{"formula": "low-cristobalite SiO₂ (101) facet terminated by single silanols at 4.9/nm²", "case": "C atom (in C4H11GaN2; bonded to 2 H and N) of the adsorbed product of the step O-Ga(NMe2)2* + H → O-Ga(NMe2)(NMeCH2)* + H2 (earlier: Ga(NMe2)3 monomer binds at O-H and loses NMe2 as HNMe2), surface coverage 0.61 nm⁻²", "xc": "HSE06 ΔSCF on r2SCAN+rVV10 geometries", "remark": "its lab check passed, but had no case like this; the product may have lower forms", "EB(C 1s) (adsorbate-free surface E_vac = 0, calibrated to one experimental line) [eV]": 290.26}
{"formula": "bare Cu(100) surface", "case": "C atom (bonded to 3 H and Si; one of 3 alike) of intact adsorbed SiMe3(NMe2), surface coverage 0.99 nm⁻²", "xc": "r2SCAN ΔSCF on r2SCAN+rVV10 geometries", "remark": "its lab check passed, but had no case like this; the hole is probably overscreened in this small cell", "C 1s BE (vs. EF, one-point calibration to experiment) [eV]": 284.44}
{"formula": "clean Ge(100)-p(2×2) with buckled dimers", "case": "C atom (bonded to H and 2 C, and to Ge of the surface) of intact adsorbed Pt(MeCp)Me3, surface coverage 0.78 nm⁻²", "xc": "PBEsol ΔSCF on r2SCAN+rVV10 geometries", "remark": "its lab check passed, but had no case like this; partly dissociated, with a bond stretched by over 18%; at best metastable, as a reacted form is lower", "EB(C 1s) (adsorbate-free surface E_vac = 0, calibrated to one experimental line) [eV]": 289.25}
{"formula": "clean TiN(100) surface", "case": "C atom (in C2H6N; bonded to 3 H and N; C-N 1.45 Å) of the adsorbed product of the step Hf(NMe2)3* → Hf(NMe2)2* + NMe2* (earlier: Hf(NMe2)4 dissociates at its bond to NMe2), surface coverage 0.86 nm⁻²", "xc": "r2SCAN ΔSCF on r2SCAN+rVV10 geometries", "remark": "its lab check passed, but had no case like this; the program warned about the relaxation's electronic state; the product may have lower forms; the hole is probably overscreened in this small cell", "C 1s BE (vs. EF, one-point calibration to experiment) [eV]": 285.33}
{"formula": "hydroxylated (1̄11) face of monoclinic-phase ZrO₂ bearing 4.5 bridging OH groups per square nanometer", "case": "C atom (bonded to 3 H and C) of intact adsorbed EtI, surface coverage 0.75 nm⁻²", "xc": "r2SCAN ΔSCF on r2SCAN+rVV10 geometries", "remark": "its lab check passed, but had no case like this", "EB(C 1s) (adsorbate-free surface E_vac = 0, calibrated to one experimental line) [eV]": 290.27}
{"formula": "clean amorphous HfO₂", "case": "C atom (in C3H9Si; bonded to 3 H and Si; C-Si 1.85 Å; one of 2 alike) of reacted SiMe3Cl (split into C3H9Si (on O) and Cl (on Hf)), surface coverage 0.84 nm⁻²", "xc": "PBEsol ΔSCF on r2SCAN+rVV10 geometries", "remark": "its lab check passed, but had no case like this; one small patch, and a learned potential made the glass; other products may be lower", "EB(C 1s) (adsorbate-free surface E_vac = 0, calibrated to one experimental line) [eV]": 289.04}
{"formula": "clean (0001) surface of β-Si₃N₄", "case": "C atom (bonded to O and Co, and to N of the surface; one of 2 alike) of intact adsorbed CoCp(CO)2, surface coverage 0.67 nm⁻²", "xc": "PBEsol ΔSCF on r2SCAN+rVV10 geometries", "remark": "its lab check passed, but had no case like this; the surface is metastable, as it has a lower form; less sure, as electrons probably drifted into a level that the hole pulls down", "EB(C 1s) (adsorbate-free surface E_vac = 0, calibrated to one experimental line) [eV]": 292.73}
{"formula": "F-terminated amorphous Al₂O₃ (7.2 F nm⁻²)", "case": "C atom (bonded to 3 F and C; one of 2 alike) of intact adsorbed hexafluoroacetylacetone (enol), surface coverage 0.90 nm⁻²", "xc": "PBEsol ΔSCF on r2SCAN+rVV10 geometries", "remark": "its lab check passed, but had no case like this; one small patch, and a learned potential made the glass; the surface is metastable, as it has a lower form", "EB(C 1s) (adsorbate-free surface E_vac = 0, calibrated to one experimental line) [eV]": 298.72}
{"formula": "bare Ru(0001) surface", "case": "C atom (bonded to H and 2 C, and to Ru of the surface; C-C 1.44 to 1.45 Å, C-surface Ru 2.42 Å) of intact adsorbed Mo(C6H6)2, surface coverage 0.99 nm⁻²", "xc": "PBEsol ΔSCF on r2SCAN+rVV10 geometries", "remark": "its lab check passed, but had no case like this; partly dissociated, with a bond stretched by over 18%; at best metastable, as a reacted form is lower", "C 1s BE (vs. EF, one-point calibration to experiment) [eV]": 284.62}
{"formula": "0.25 ML O(fcc)/Ir(111)-(2×2)", "case": "C atom (in C4H11NSi; bonded to 2 H, N and C; one of 2 alike) of reacted SiH3(NEt2) (split into C4H11NSi (on Ir and O), OH (with O from the slab, with no bond to the surface) and H (on Ir)), surface coverage 0.98 nm⁻²", "xc": "PBEsol ΔSCF on r2SCAN+rVV10 geometries", "remark": "its lab check passed, but had no case like this; other products may be lower", "C 1s BE (vs. EF, one-point calibration to experiment) [eV]": 284.96}
{"formula": "hydroxylated anatase TiO2(001), with 4.7 terminal OH per nm²", "case": "C atom (in C11H19O2Ti; bonded to 3 H and C; 2.1 Å above the adsorbate-free surface's top heavy atom; one of 2 alike) of the adsorbed product of the step O-Ti(C5Me5)(OMe)2* + H2O → O-Ti(C5Me5)(OH)(OMe)* + MeOH (earlier: Ti(C5Me5)(OMe)3 binds at O-H and loses OMe as MeOH), coverage 0.78 per nm²", "xc": "PBEsol ΔSCF on r2SCAN+rVV10 geometries", "remark": "its lab check passed, but had no case like this; the real surface's full reconstruction is left out; the product may have lower forms", "EB(C 1s) (adsorbate-free surface E_vac = 0, calibrated to one experimental line) [eV]": 290.42}